Computed values

Crystal; Space group; Case; Functional; Result; experiment
tetragonal chromium rhenium sulfide CrReS6; P4/m, no. 83; -; r2SCAN+rVV10; formation energy -0.3 eV/atom; -
AuCuCd4Sn4; C2; -; MACE-MPA-0 (machine-learned potential); volume 24 Å³/atom; -
trigonal carborundum; P3m1, no. 156; -; PET-MAD-S 1.6 (machine-learned potential); formation energy 0.5 eV/atom; SiC (3C, F-43m): formation enthalpy -66.9 kJ/mol (300 K)
orthorhombic Pd5Al3 intermetallic; Pbam, no. 55; +1.5% biaxial strain in the (010) plane; MEAM (force field); "energy relative to the unstrained cell 5.482 meV/atom; mean in-plane stress, positive in tension 4.265 GPa"; -
trigonal vanadium hafnium selenide VHf2Se6; P-3m1, no. 164; -; rev-vdW-DF2; net magnetic moment 0.1 μB/atom; -
hexagonal As1 Ba2 Br2 Cs1; P-6m2, no. 187; -; PBE; lowest optical phonon at the zone centre (negative if imaginary) 28.23 cm⁻¹; -
monoclinic tin platinum sulfide SnPtS4; C2/m, no. 12; -; PBE; mean electron effective mass 0.41 m_e; -
orthorhombic ordered Sn0.5Si0.5O2; Cmmm, no. 65; -0.5% uniaxial strain along [001]; rigid-ion Morse (force field); volume 10 Å³/atom; -
tetragonal TlInBi2 intermetallic; P4/mmm, no. 123; -; PBEsol; density of states within about 0.2 eV of the Fermi level 0.557 states/eV per atom; -
monoclinic AuAg7InSn intermetallic; Pm, no. 6; +0.8% uniaxial strain along [001]; SevenNet-0 (machine-learned potential); volume 20 Å³/atom; -
hexagonal Ca1 H2 In1 N1; P-6m2, no. 187; at 2 GPa; PBE0; calculated smallest direct gap 2.256 eV; -
tetragonal Fe3CoNi2 intermetallic; P4/mmm, no. 123; -; SevenNet-0 (machine-learned potential); lowest optical phonon at the zone centre (negative if imaginary) 92.05 cm⁻¹; -